fluorinated bixbyite Y2O3(111), with 3.1 bridging F per nm², surface Y atom (bonded to 5 O and F, and to Cl of the adsorbate; 1.4 Å below the adsorbate-free surface's top heavy atom; one of 2 alike) beside reacted MoO2Cl2 (split into ClMoO2 (on O and Y) and Cl (on Y)), coverage 0.52 per nm²
functional: PBEsol ΔSCF on r²SCAN+rVV10 geometries
remark: its lab check passed, but had no case like this; its calibration, in a metal, may not carry over; other products may be lower; less sure for a transition metal in a compound
core-level Y 3d5/2 binding energy (from the vacuum level of the adsorbate-free surface, calibrated to one measured line): 161.45 eV